DFT results

GGA-PBEsol gives HfTa2TiSi4 (Pmmm) a lattice constant a of 3.611 angstrom, a lattice parameter b of 4.556 angstrom, a length of lattice vector c of 7.532 angstrom, a D_calc of 9.388 g cm⁻³, an average distance from each atom to its closest neighbor of 2.590 angstrom and a shortest Ta nearest-neighbour distance of 2.593 angstrom. GGA-PBEsol predicts that rhombohedral ordered AlP0.5As0.5 (#166) (remark: doubtful) has a ⟨vF⟩ of 7.983 10⁵ m/s.